ZrMo3Si2Ge2 in Pmm2, at 12 GPa
functional: PBE
density of states within about 0.2 eV of the Fermi level: 0.488 states/eV per atom

hexagonal Ca-In compound CaIn2 in P63/mmc, +1.5% biaxial strain parallel to (10-10)
functional: PBE+D3(BJ)
density of states within about 0.2 eV of the Fermi level: 0.170 states/eV per atom